Calculations on amorphous 52.3PbO–34.1HfO2–13.6Al2O3 (mol%) with r²SCAN with HSE06's shift (remark: a learned potential made the glass) yield a theoretical Tauc gap of 3.37 eV and a refractive index at 633 nm of 2.169.

Calculations on melt-quenched amorphous Sn–Se (13 at.% Sn and 87 at.% Se) with r²SCAN+rVV10 (remark: a learned potential made the glass) yield a density of 4.480 g/cm³, a Young's modulus of 14.1 GPa, a mean coordination of 2.28, a mean bond length of 2.461 Å and a formation energy of -0.0532 eV/atom.

Calculations on amorphous Si95C5 at 2.326 g/cm³ with r²SCAN with HSE06's shift (remark: a learned potential made the glass; this method failed a lab check: refractive index) yield a refractive index at 633 nm of 4.326.

Calculations on melt-quenched amorphous Si$_{0.447}$N$_{0.553}$:H (15 at.% H, density 2.810 g/cm³) with r²SCAN+rVV10 (remark: a learned potential made the glass) yield a Young's modulus of 218 GPa, a mean bond length of 1.768 Å, a formation energy of -0.874 eV/atom and a pressure of -1.7 GPa.

Calculations on melt-quenched amorphous NbTiTeO$_{x}$ (Nb:Ti:Te = 35:13:52) with DFT-r2SCAN (remark: a learned potential made the glass) yield a static dielectric constant of 26.2.

With DFT-r2SCAN, we obtain for a-Ti–Nb–Co (55 at.% Ti, 35 at.% Nb and 10 at.% Co) (remark: a learned potential made the glass) a density of 6.378 g/cm³, a mean coordination of 12.6, a mean bond length of 2.903 Å and a formation energy of 0.0817 eV/atom.

Calculations on melt-quenched amorphous Ge–As–S (6 at.% Ge, 19 at.% As and 75 at.% S) with r²SCAN+rVV10 (remark: a learned potential made the glass) yield a density of 2.632 g/cm³, a Young's modulus of 11.3 GPa, a mean coordination of 2.31, a mean bond length of 2.207 Å and a formation energy of -0.0500 eV/atom.

Calculations on a-Fe–Nb–P (78 at.% Fe, 9 at.% Nb and 13 at.% P) with DFT-r2SCAN (remark: a learned potential made the glass) yield a density of 7.442 g/cm³, a mean coordination of 12.5, a mean bond length of 2.616 Å and a formation energy of -0.0521 eV/atom.

With DFT-r2SCAN, we obtain for melt-quenched amorphous SiTaO$_{x}$ (Si:Ta = 70:30) (remark: a learned potential made the glass) a formation energy of -2.921 eV/atom.

Calculations on melt-quenched amorphous Si–As–Sb–Se (11 at.% Si, 27 at.% As, 18 at.% Sb and 44 at.% Se) with DFT-HSE06 (remark: a learned potential made the glass) yield a theoretical gap without tail states of 2.02 eV.

With DFT-r2SCAN, we obtain for melt-quenched amorphous InZnWO$_{x}$ (In:Zn:W = 53:37:10) (remark: a learned potential made the glass) a static dielectric constant of 16.3.

Calculations on amorphous Zr44Ti36Nb20 oxide with r²SCAN with HSE06's shift (remark: a learned potential made the glass) yield a theoretical Tauc gap of 4.26 eV and a refractive index at 633 nm of 2.282.

With r²SCAN+rVV10, we obtain for melt-quenched amorphous Si-Al-O-N (cation ratio Si:Al = 75:25, N/(N+O) = 0.75) (remark: a learned potential made the glass) a density of 3.003 g/cm³, a Young's modulus of 220 GPa, a mean coordination of the cations of 4.06, a mean bond length of 1.760 Å and a formation energy of -1.55 eV/atom.

Calculations on melt-quenched amorphous Si-Mg-O-N (cation ratio Si:Mg = 78:22, N/(N+O) = 0.32) with a learned potential yield a density of 2.655 g/cm³, a number density of 79.74 atoms/nm³ and a mean coordination of the cations of 4.15.

With DFT-r2SCAN, we obtain for amorphous 42.6Ta2O5–31.3Al2O3–26.1GeO2 (mol%) (remark: a learned potential made the glass) a static dielectric constant of 10.9.

With r²SCAN+rVV10, we obtain for melt-quenched amorphous Si-Al-La-O-N (cation ratio Si:Al:La = 60:24:16, N/(N+O) = 0.53) (remark: a learned potential made the glass) a density of 3.684 g/cm³, a Young's modulus of 152 GPa, a mean coordination of the cations of 4.58, a mean bond length of 1.966 Å and a formation energy of -2.13 eV/atom.

With DFT-r2SCAN, we obtain for melt-quenched amorphous AlSiHfO$_{x}$ (Al:Si:Hf = 71:22:7) (remark: a learned potential made the glass) a static dielectric constant of 7.97.

With r²SCAN+rVV10, we obtain for melt-quenched amorphous AlMgO$_{x}$ (Al:Mg = 77:23) (remark: a learned potential made the glass) a density of 3.045 g/cm³, a Young's modulus of 137 GPa, a mean coordination of the cations of 4.47, a mean bond length of 1.846 Å and a formation energy of -3.17 eV/atom.

Calculations on amorphous Si81Mg19 oxynitride with 19% N with r²SCAN with HSE06's shift (remark: a learned potential made the glass) yield a theoretical Tauc gap of 5.59 eV and a refractive index at 633 nm of 1.613.

With r²SCAN+rVV10, we obtain for amorphous Sn63Ga32Zn5 oxide (remark: a learned potential made the glass) a density of 6.266 g/cm³, a Young's modulus of 134 GPa, a mean coordination of the cations of 5.49, a mean bond length of 2.022 Å and a formation energy of -1.81 eV/atom.

Calculations on melt-quenched amorphous GaZnO$_{x}$ (Ga:Zn = 73:27) with DFT-r2SCAN (remark: a learned potential made the glass) yield a static dielectric constant of 11.1.

With r²SCAN+rVV10, we obtain for melt-quenched amorphous (Hf$_{0.9}$Zr$_{0.1}$)O$_{2}$ (remark: a learned potential made the glass) a density of 9.159 g/cm³, a Young's modulus of 151 GPa, a mean coordination of the cations of 6.45, a mean bond length of 2.112 Å and a formation energy of -3.72 eV/atom.

With DFT-r2SCAN, we obtain for melt-quenched amorphous AlLaSiScO$_{x}$ (Al:La:Si:Sc = 50:23:16:11) (remark: a learned potential made the glass) a formation energy of -3.31 eV/atom.

Calculations on melt-quenched amorphous AlSiMgO$_{x}$ (Al:Si:Mg = 55:31:14) with r²SCAN+rVV10 (remark: a learned potential made the glass) yield a density of 2.788 g/cm³, a Young's modulus of 107 GPa, a mean coordination of the cations of 4.34, a mean bond length of 1.787 Å and a formation energy of -3.09 eV/atom.

With DFT-r2SCAN, we obtain for a-ZrNi (atomic ratio Zr:Ni = 75:25) (remark: a learned potential made the glass) a density of 6.945 g/cm³, a mean coordination of 12.4, a mean bond length of 3.050 Å and a formation energy of -0.110 eV/atom.

With r²SCAN with HSE06's shift, we obtain for melt-quenched amorphous LaTiO$_{x}$ (La:Ti = 51:49) (remark: a learned potential made the glass) a theoretical Tauc gap of 4.59 eV and a refractive index at 633 nm of 2.146.

Calculations on amorphous Ti10Te90 oxide with r²SCAN+rVV10 (remark: a learned potential made the glass) yield a density of 5.296 g/cm³, a Young's modulus of 43.1 GPa, a mean coordination of the cations of 4.15, a mean bond length of 1.951 Å and a formation energy of -1.30 eV/atom.

With DFT-r2SCAN, we obtain for melt-quenched amorphous AlCaO$_{x}$ (Al:Ca = 62:38) (remark: a learned potential made the glass) a static dielectric constant of 9.67.

Calculations on melt-quenched amorphous Ge–Sb–Te (6 at.% Ge, 6 at.% Sb and 88 at.% Te) with r²SCAN+rVV10 (remark: a learned potential made the glass) yield a density of 5.736 g/cm³, a Young's modulus of 19.9 GPa, a mean coordination of 2.43, a mean bond length of 2.825 Å and a formation energy of 0.0951 eV/atom.

Calculations on amorphous As42Ge21Te37 with r²SCAN+rVV10 (remark: a learned potential made the glass) yield a density of 5.161 g/cm³, a Young's modulus of 24.9 GPa, a mean coordination of 2.85, a mean bond length of 2.567 Å and a formation energy of 0.0769 eV/atom.

With DFT-r2SCAN, we obtain for melt-quenched amorphous SnAlZnO$_{x}$ (Sn:Al:Zn = 68:23:9) (remark: a learned potential made the glass) a static dielectric constant of 14.7.

Calculations on melt-quenched amorphous HfAlTiO$_{x}$ (Hf:Al:Ti = 49:27:24) with DFT-r2SCAN (remark: a learned potential made the glass) yield a static dielectric constant of 17.9.